DFT results

| Formula | System | Method | Remark | ¹⁷O quadrupolar coupling constant C_Q [MHz] | EFG asymmetry parameter η |
|---|---|---|---|---|---|
| InGaZnO₄ (amorphous, low density, 5.53 g/cm³) | O atom (bonded to 1 Ga and 2 Zn at 1.81 to 1.95 Å), non-defective cell, melt-quench realization 3 | r²SCAN | such values missed their lab check; a learned potential made the glass | 5.04 | 0.44 |